When AlBP2 [P-4m2] (at 8 GPa) is calculated with PET-MAD-S 1.6 (machine-learned potential) (remark: without LO-TO splitting), the highest zone-center phonon is 727 cm⁻¹.
When Ta2CSb [P63/mmc] is calculated with SevenNet-0 (machine-learned potential), the bulk modulus is 160 GPa.